First-principles data

Crystal  Space group  System  Functional  Remark  Result
amorphous InZnO_x (In/Zn = 1/1)  -  Zn atom (neighbours O at 1.93, 1.94, 2.05 and 2.05 Å; H at 1.87 Å; nearest metal Zn at 2.85 Å; 1.87 Å from the defect) at interstitial H (charge 0; as H on metal; nearest metals Zn at 1.7 Å, Zn at 1.9 Å, Zn at 2.5 Å, Zn at 3.1 Å and Zn at 3.1 Å)  HSE06 on r²SCAN geometries  a learned potential made the glass; the structure isn't a minimum in HSE06; the isotropic part lacks core polarization; this form is never the stable one in HSE06  isotropic ⁶⁷Zn hyperfine coupling -43.8 MHz; principal ⁶⁷Zn hyperfine value (smallest in size) -35.6 MHz; principal ⁶⁷Zn hyperfine value (middle in size) -41.4 MHz; principal ⁶⁷Zn hyperfine value (largest in size) -54.3 MHz
a free-standing (111) film of 5 cation layers cut from polar orthorhombic (Pca21) HfO2  -  polar axis c, with 4 HF taken up on each face per 45 Å² cell  r²SCAN on r²SCAN+rVV10 geometries  not checked against measurements; includes the effect of the field from its faces' net charge  excess energy per surface area (mean of both faces, relative to the crystal and free HF at 0 K) -0.884 J/m²; energy relative to the bulk monoclinic (P21/c) phase and free HF at 0 K -186.1 meV per cation; energy change from the bare film (per HF taken up, negative if favorable) -1.672 eV
adsorbed CH₂CCH₂ on Mo(321)  -  -  optB88-vdW//rev-vdW-DF2  the same calculation in rev-vdW-DF2 missed its lab check on binding energies  harmonic free energy of adsorption at 10 Pa (200 °C) -1.55 eV; harmonic free energy of adsorption at 10 Pa (300 °C) -1.27 eV; harmonic free energy of adsorption at 10 Pa (400 °C) -1.00 eV
bare Mo(110) versus amorphous Si3N4 with 4.3 NH2 and 4.3 NH per nm²  -  initial uptake of MoCl5 after the inhibitor aniline (100 Pa; a layer with a one-molecule gap in each cell wherever it stays), precursor at 10 Pa  transition-state theory on optB88-vdW//r²SCAN+rVV10 (no better than guessing on published processes)  r2SCAN+rVV10 missed its lab check on sticking probabilities; first steps on ideal surfaces, not a film's selectivity; one patch of a glass that a learned potential made; the slab has a lower form; this approach missed its lab check on selectivity; uptake on Mo(110) may be too high; uptake on Si3N4 may be too high  log10 of the uptake rate on Mo(110) over that on Si3N4 (250 °C) 0.0; log10 of the uptake rate on Mo(110) over that on Si3N4 (400 °C) 0.0; log10 of the uptake rate on Mo(110) over that on Si3N4 (550 °C) 0.4
wurtzite BeO doped with 33.3% Zn on the cation sites  -  fully relaxed, single Be₃₂Zn₁₆O₄₈ SQS, single domain  GGA-PBEsol  not checked against measurements  elastic constant C11 312 GPa; elastic constant C12 127 GPa; elastic constant C13 109 GPa; elastic constant C33 337 GPa; elastic constant C44 83 GPa
LaMgRh  Pnma, orthorhombic  at the r2SCAN equilibrium geometry, lattice constants ordered b < a < c  HSE  -  product ρλ of resistivity and mean free path (constant mean free path, along a) 30.0 ×10⁻¹⁶ Ω m²; product ρλ of resistivity and mean free path (constant mean free path, along b) 18.4 ×10⁻¹⁶ Ω m²; product ρλ of resistivity and mean free path (constant mean free path, along c) 43.0 ×10⁻¹⁶ Ω m²; product ρλ of resistivity and mean free path (constant mean free path, from the conductivity's mean over directions) 27.0 ×10⁻¹⁶ Ω m²
fcc Cu  -  copper-vacancy-assisted migration of copper-site chromium, path: the lowest for long-range travel  RPBE  -  migration barrier 0.62 eV
reaction Ru(Cp)* + O* → Ru* + cyclo[CH(O)CHCHCHCH]* on Ru(10-15)  -  -  RPBE//rev-vdW-DF2  the saddle is only one stage's, and another may be higher; the barrier may be far too high, as the path may not begin at the reactant's lowest pose; DFT didn't follow the whole path  activation barrier from the separately adsorbed reactants 2.43 eV
shorted metal-ferroelectric-metal structure of Pca2_1 Hf₀.₅Zr₀.₅O₂(001) with O-terminated RuO₂(100) as top and bottom electrodes  -  8 cation planes thick, ordered alloy, rutile RuO2 strained to fit the film, abrupt single-domain model, polarization counted from cubic fluorite, polarized from bottom to top, with one O vacancy in the outermost layer at the bottom interface, one per 79 Å², neutral cell  r²SCAN+rVV10  not checked against measurements; the film became distorted at an interface  distance from the emptied site to the nearest Zr (after relaxation) 2.11 Å; distance from the emptied site to the nearest Ru (after relaxation) 1.98 Å; distance from the emptied site to the nearest O (after relaxation) 2.38 Å
InGaZnO₄  P2/m, monoclinic  lithium–zinc defect pair (Li_Zn–Zn_Ga), cation-ordered supercell, global-minimum configuration found per charge state  HSEsol  the supercell may bias an open shell's anisotropy; not checked against measurements  slope of the formation energy with tensile biaxial strain in the (001) plane (charge -1, Fermi level at the valence band top) -39 meV/%; slope of the formation energy with tensile strain under uniaxial stress along [100] (charge -1, Fermi level at the valence band top) -5 meV/%
gas-phase ligand-exchange reaction MoOCl₃ + SiH(CH₃)₃ → MoH(O)Cl₂ + SiCl(CH₃)₃  -  -  ωB97M-V//ωB97X-D3(BJ)  -  Eckart tunneling factor at the highest transition state (100 °C) 1; Eckart tunneling factor at the highest transition state (200 °C) 1; Eckart tunneling factor at the highest transition state (300 °C) 1; Eckart tunneling factor at the highest transition state (400 °C) 1
polar orthorhombic (Pca21) Hf0.5Zr0.5O2 with uncompensated vacancies on 3.12% of the O sites  -  (001) film at +2% biaxial strain, one quasi-random Hf16Zr16O62 cell  r²SCAN+rVV10  -  mean Born effective charge of Hf 5.28 e; mean Born effective charge of Zr 5.12 e; mean Born effective charge of O -2.68 e